Calculated properties

At the PBEsol+D3(BJ) level, CO2-III [Cmce] (+2.25% biaxial strain in the (010) plane) shows a theoretical band gap of 6.60 eV. At the GLLB-SC level, TiGeO4 [No. 12] (C2/m-type order, 25% pairs of dissimilar atoms) shows a theoretical band gap of 4.88 eV.